Computed values

When La/Sc co-doped BaTiO3 perovskite (2 La replacing Ba and 2 Sc replacing Ti per 8 f.u.) (Cm (No. 8), one SQS, σ_ij = 0) is calculated with r²SCAN+rVV10 (remark: not checked against measurements), the average Sc bond length is 2.072 angstrom, the shortest Sc bond length is 2.013 angstrom, the effective coordination number (ECN) of scandium is 5.9, the maximum Sc displacement from the ideal position is 0.07 angstrom and the maximum O displacement from the ideal position is 0.17 angstrom.